When aniline adsorbed on bare amorphous InGaZnO4 (0.86 intact molecules per nm²) is calculated with r²SCAN+rVV10 (remark: not checked against measurements; one small patch, and a learned potential made the glass), the adsorption energy (negative if bound) is -2.05 eV.
We ran r²SCAN on r²SCAN+rVV10 geometries on a surface O atom (bonded to H and Si, and to Al of the adsorbate; 0.1 Å above the adsorbate-free surface's top heavy atom) beside intact adsorbed Al(NMe2)3 on α-cristobalite SiO2(101) with 4.9 single silanols per nm² (coverage 0.61 per nm²) (remark: at best metastable, as a reacted form is lower) and found that its Bader charge of O (ground state) is -1.51 e and its Bader charge of O (with the core hole, counting its charge) is -0.92 e.